[r2SCAN+rVV10] adsorbate-free cubic-phase TaN(100) with structural distortion, surface N atom (bonded to 5 Ta, and to W of the adsorbate; 0.5 Å below the adsorbate-free surface's top heavy atom) beside intact adsorbed WF6, θ = 0.65 nm⁻² (remark: the thin slab distorts; the surface is metastable, as it has a lower form; a lower magnetic state wasn't used; a bond of the surface opens): shortest bond length N-Ta = 2.24 Å, longest bond length N-Ta = 2.35 Å, bond length N-W (to the adsorbate) = 2.20 Å